Simulation summary

At the HISS level, a Si dangling bond (backed by three C) with B in place of the Si near the interface of SiO2 on the polar faces of 4H-SiC (model 3) (0.7 Å into the 4H-SiC from interface 1, the Si face, (0001), of 4H-SiC against SiO2) (remark: one site in one model; shallow levels aren't counted) shows a favoured charge state with the Fermi energy at the 4H-SiC VBM of 0.00 e and a stable charge state at the CBM of 4H-SiC of -1 e.